Simulation summary

hydroxylated m-HfO2(-111) (2.3 terminal OH/nm², 2.3 bridging OH/nm²), reaction O-[C3H9Si]* + HfCl4 → O-HfCl3* + [C3H9Si]Cl at a full inhibitor layer of (dimethylamino)trimethylsilane (bound by SiMe3(NMe2) + H* → SiC3H9* + C2H7N; 3.1 per nm²), less one molecule per cell,, simulation cell cross-section 1.31 nm² by ωB97M-V//r2SCAN+rVV10 (remark: not checked against measurements; the reference layer relaxed to a lower form) → transition-state energy (relative to the separated reactants) -1.23 eV, activation barrier (from the adsorbed state) 1.52 eV, reaction energy (from the separated reactants to the adsorbed products) -1.97 eV, reaction energy (from the separated reactants to the separated products) -1.32 eV
clean ruthenium (0001) surface, reaction SiC4H10* + SiC4H9* + H* → Si2C4H11* + C4H9* at a full inhibitor layer of butylsilane (bound by SiH3(nBu) → SiC4H10* + H2; 6.3 per nm²), simulation cell cross-section 1.57 nm² by transition-state theory on rev-vdW-DF2//r2SCAN+rVV10 (remark: r2SCAN+rVV10 missed its lab check on layers' densities and losses; the products may lie far above their lowest places; with estimated vibrations) → log10 of the reverse rate constant in s⁻¹ (250 °C) 8.8
clean molybdenum (110) surface, MoF6 adsorbed on a full inhibitor layer of acetylacetone (enol) (bound by Hacac → C5H7O2* + ½ H2; 3.3 per nm²), simulation cell cross-section 1.54 nm² by r2SCAN+rVV10 (remark: not checked against measurements; the adsorbed precursor is ionized, so this holds only at about one per cell) → molecular adsorption energy (negative if bound) -1.69 eV
bare cubic TaN(100), distorted, full inhibitor layer of aniline (bound by aniline → C6H6N* + ½ H2), 1.54 nm² cell, 3.9 molecules per nm² by r2SCAN+rVV10 (remark: its electronic state is in doubt) → mean length of the N-Ta bonds to the surface 2.26 Å, mean length of the C-Ta bonds to the surface 2.25 Å, mean Bader charge of a molecule's largest adsorbed fragment -0.57 e, change in the cell's dipole moment from the uninhibited surface (positive if its positive end points outward) 0.50 e Å